Na$_2$Si$_2$O$_5$ (amorphous), reaction Na-O + NH3 → Na-NH2 + H-O of one molecule with one Na-O bond, at one 2.27 Å bond picked for a low transition state, with the attacked Na bonded to 4 O, and the leaving O to 1 Si and 3 Na at angles of 88°, 120° and 139° to the bond, in the product by r²SCAN+rVV10 (remark: a learned potential made the glass; other bonds change too) => net atomic charge on the attacked Na (Bader) 0.86 e, leaving O Bader charge -1.50 e, Bader charge q of the N from the incoming molecule -1.50 e, q$_{Bader}$(transferred H) 0.66 e